DFT results

Formula & Space group & Case & Theory & Remark & Surface energy σ [J/m²] \\
\hline
CoLaSr(001) & Cmcm, no. 63 & film 9.8 angstroms in thickness & rMS-RPBEl & doubtful: it includes the strain energy of another functional's geometry & 0.49 \\
ordered Mg$_{0.5}$Zn$_{0.5}$O(100) & Pna2$_1$, no. 33 & film 5.7 angstroms in thickness & PBEsol+D3 & doubtful: it includes the strain energy of another functional's geometry & 1.55 \\